DFT results

At the MACE-MPA-0 (machine-learned potential) level, ordered Cd0.4Hg0.2Zn0.4S (R3m) shows a volume per atom of 23.9 Å³/atom.